Relaxed structures from a DFT study of gaseous Ru(NH2)(hfac)(CO)2; name: amidodicarbonyl(hexafluoroacetylacetonato)ruthenium

They can include metastable forms and fragments. An ion may have rearranged or come apart. Learned potentials proposed many of the starting structures.

The neutral form of Ru(NH2)(hfac)(CO)2 (7 C, 6 F, 3 H, 1 N, 4 O and 1 Ru atoms, singlet), relaxed in ωB97X-D3(BJ):
22
pbc="F F F"
Ru -1.739 0.205 0.241
N -2.517 0.981 1.805
H -1.947 1.664 2.293
H -3.495 1.176 1.972
F 0.771 -2.337 -2.93
C 1.215 -2.439 -1.668
F 0.788 -3.607 -1.166
F 2.556 -2.469 -1.703
C 0.664 -1.266 -0.821
O -0.587 -1.257 -0.773
C 1.579 -0.381 -0.223
C 1.192 0.647 0.641
C 2.29 1.495 1.324
F 2.123 2.79 1.018
F 3.529 1.139 0.952
F 2.205 1.365 2.657
O 0.033 1.002 0.987
H 2.64 -0.541 -0.393
C -3.377 -0.54 -0.286
O -4.377 -0.981 -0.607
C -1.746 1.298 -1.232
O -1.8 2.058 -2.087

The cation of Ru(NH2)(hfac)(CO)2 (7 C, 6 F, 3 H, 1 N, 4 O and 1 Ru atoms, charge +1, doublet), relaxed in ωB97X-D3(BJ):
22
pbc="F F F"
Ru -1.527 -0.628 0.306
N -2.809 0.003 1.602
H -2.507 0.709 2.275
H -3.799 -0.208 1.694
F 1.654 -1.476 -3.045
C 2.138 -1.562 -1.8
F 2.185 -2.845 -1.438
F 3.373 -1.059 -1.781
C 1.192 -0.791 -0.848
O 0.044 -1.33 -0.763
C 1.643 0.368 -0.208
C 0.852 1.081 0.691
C 1.426 2.32 1.417
F 0.7 3.392 1.083
F 2.698 2.539 1.091
F 1.34 2.134 2.738
O -0.354 0.838 1.026
H 2.661 0.705 -0.393
C -2.565 -2.198 -0.168
O -3.152 -3.119 -0.445
C -2.352 0.28 -1.095
O -2.84 0.846 -1.94

The anion of Ru(NH2)(hfac)(CO)2 (7 C, 6 F, 3 H, 1 N, 4 O and 1 Ru atoms, charge -1, doublet), relaxed in ωB97X-D3(BJ):
22
pbc="F F F"
Ru -2.114 -0.164 0.039
N -1.935 1.854 0.128
H -2.246 2.4 0.921
H -1.045 2.236 -0.175
F 2.856 -1.58 1.94
C 2.051 -0.518 2.186
F 1.527 -0.685 3.404
F 2.852 0.573 2.236
C 0.957 -0.383 1.085
O -0.197 -0.616 1.443
C 1.463 -0.037 -0.197
C 0.667 0.101 -1.337
C 1.387 0.428 -2.67
F 1.156 -0.532 -3.586
F 2.729 0.542 -2.552
F 0.939 1.591 -3.18
O -0.571 0.006 -1.481
H 2.536 0.114 -0.296
C -3.464 -0.186 1.271
O -4.311 -0.185 2.062
C -2.483 -1.943 -0.451
O -2.755 -3.016 -0.793

The neutral form of Ru(NH2)(CO)2 (2 C, 2 H, 1 N, 2 O and 1 Ru atoms, doublet), relaxed in ωB97X-D3(BJ):
8
pbc="F F F"
Ru 0.009 -0.013 0.004
N -0.44 -1.021 1.595
H -0.107 -0.832 2.532
H -1.06 -1.82 1.635
C -0.675 1.462 -0.894
O -1.143 2.374 -1.402
C 1.299 -0.041 -1.336
O 2.116 -0.109 -2.134

The cation of Ru(NH2)(CO)2 (2 C, 2 H, 1 N, 2 O and 1 Ru atoms, charge +1, singlet), relaxed in ωB97X-D3(BJ):
8
pbc="F F F"
Ru -0.617 -0.6 -0.513
N -0.141 -0.94 1.246
H 0.701 -0.63 1.72
H -0.907 -0.961 1.923
C -1.081 1.185 -0.968
O -1.303 2.28 -1.108
C 1.139 -0.275 -1.011
O 2.209 -0.058 -1.29

The anion of Ru(NH2)(CO)2 (2 C, 2 H, 1 N, 2 O and 1 Ru atoms, charge -1, singlet), relaxed in ωB97X-D3(BJ):
8
pbc="F F F"
Ru 0.005 0.006 -0.01
N -0.441 -1.049 1.628
H -0.101 -0.864 2.562
H -1.047 -1.858 1.664
C -0.628 1.423 -0.908
O -1.072 2.351 -1.466
C 1.233 0.01 -1.317
O 2.051 -0.02 -2.154

The neutral form of Ru(NH2)(hfac)(CO) (6 C, 6 F, 3 H, 1 N, 3 O and 1 Ru atoms, triplet), relaxed in ωB97X-D3(BJ):
20
pbc="F F F"
Ru -1.595 1.095 -0.051
N -2.806 1.41 1.375
H -3.646 1.97 1.391
H -2.624 0.97 2.27
F 2.158 -2.212 2.024
C 1.049 -1.506 2.293
F 1.334 -0.649 3.286
F 0.112 -2.359 2.733
C 0.525 -0.728 1.063
O -0.534 -0.096 1.3
C 1.249 -0.797 -0.136
C 0.855 -0.122 -1.297
C 1.725 -0.269 -2.567
F 2.816 -1.024 -2.362
F 1.008 -0.839 -3.548
F 2.131 0.937 -2.99
O -0.148 0.62 -1.48
H 2.154 -1.398 -0.165
C -2.575 2.167 -1.218
O -3.188 2.829 -1.92

The cation of Ru(NH2)(hfac)(CO) (6 C, 6 F, 3 H, 1 N, 3 O and 1 Ru atoms, charge +1, doublet), relaxed in ωB97X-D3(BJ):
20
pbc="F F F"
Ru -1.164 1.573 0.288
N -2.717 0.819 0.835
H -3.617 0.895 0.37
H -2.666 0.026 1.473
F 2.088 -2.264 2.055
C 1.192 -1.36 2.448
F 1.753 -0.539 3.335
F 0.159 -1.987 3.018
C 0.665 -0.531 1.249
O -0.161 0.358 1.573
C 1.124 -0.805 -0.061
C 0.728 -0.062 -1.148
C 1.287 -0.367 -2.556
F 2.158 -1.375 -2.522
F 0.272 -0.694 -3.361
F 1.893 0.72 -3.036
O -0.103 0.94 -1.188
H 1.841 -1.612 -0.211
C -2.101 2.791 -0.919
O -2.63 3.474 -1.641

The anion of Ru(NH2)(hfac)(CO) (6 C, 6 F, 3 H, 1 N, 3 O and 1 Ru atoms, charge -1, doublet), relaxed in ωB97X-D3(BJ):
20
pbc="F F F"
Ru -1.628 1.123 -0.074
N -2.862 1.422 1.378
H -3.684 2.002 1.408
H -2.668 1.006 2.28
F 2.177 -2.231 2.004
C 1.065 -1.514 2.279
F 1.377 -0.679 3.29
F 0.145 -2.38 2.742
C 0.521 -0.726 1.063
O -0.527 -0.1 1.314
C 1.247 -0.796 -0.139
C 0.849 -0.117 -1.305
C 1.733 -0.276 -2.564
F 2.839 -1.024 -2.355
F 1.045 -0.865 -3.561
F 2.15 0.922 -3.014
O -0.143 0.618 -1.499
H 2.151 -1.397 -0.17
C -2.574 2.164 -1.188
O -3.213 2.85 -1.889
